r2SCAN's bands fitted to HSE06's (with spin-orbit coupling) run on Sc₄C₃ (space group I4̄3d), temperature: 600, bands: hse06, carriers: electrons, doping: 19 finished: E_g used (HSE06+SOC) = 1.04 eV